Computed values

r2SCAN+rVV10 gives C<sub>2</sub>H<sub>8</sub>Co<sub>2</sub>O<sub>8</sub>P<sub>2</sub> (space group P2<sub>1</sub>/c, no. 14) an elastic constant (C46) of -0.7 GPa.
DFT-r2SCAN gives NbVMo<sub>2</sub>B<sub>4</sub> (space group Amm2, no. 38) an elastic constant (C11) of 581 GPa, an elastic constant (C12) of 176 GPa, an elastic constant (C13) of 161 GPa, an elastic constant (C22) of 523 GPa, an elastic constant (C23) of 181 GPa and an elastic constant (C33) of 564 GPa.
DFT-r2SCAN predicts that Ni2P (space group Fm-3m) has an elastic constant (C11) of 254 GPa, an elastic constant (C12) of 174 GPa and an elastic constant (C44) of 84.5 GPa.
DFT-r2SCAN predicts that Gd2W4O15 (space group P-1) has an elastic constant (C11) of 68.5 GPa, an elastic constant (C12) of 43.3 GPa, an elastic constant (C13) of 49.7 GPa, an elastic constant (C22) of 135 GPa, an elastic constant (C23) of 56.9 GPa and an elastic constant (C33) of 129 GPa.
DFT-r2SCAN predicts that Mn<sub>5</sub>Ga<sub>2</sub>Si (space group I4/mmm, no. 139) has an elastic constant (C11) of 221 GPa, an elastic constant (C12) of 112 GPa, an elastic constant (C13) of 75.8 GPa, an elastic constant (C33) of 187 GPa, an elastic constant (C44) of 94.7 GPa and an elastic constant (C66) of 136 GPa.
r2SCAN+rVV10 gives C<sub>9</sub>H<sub>17</sub>NO<sub>4</sub> (space group P2<sub>1</sub>, no. 4) an elastic constant (C44) of 14.9 GPa, an elastic constant (C55) of 8.2 GPa, an elastic constant (C66) of 12.8 GPa, an elastic constant (C15) of -1.6 GPa, an elastic constant (C25) of 1.4 GPa and an elastic constant (C35) of -0.7 GPa.
DFT-r2SCAN gives Ca<sub>2</sub>Ni<sub>3</sub>RuP<sub>4</sub> (space group P-4m2, no. 115) an elastic constant (C11) of 185 GPa, an elastic constant (C12) of 89.5 GPa, an elastic constant (C13) of 98.3 GPa, an elastic constant (C33) of 226 GPa, an elastic constant (C44) of 72.5 GPa and an elastic constant (C66) of 50.6 GPa.
DFT-r2SCAN gives MgRuIrO6 (space group P-31c) an elastic constant (C11) of 378 GPa, an elastic constant (C12) of 148 GPa, an elastic constant (C13) of 169 GPa, an elastic constant (C33) of 278 GPa, an elastic constant (C44) of 172 GPa and an elastic constant (C15) of -15.2 GPa.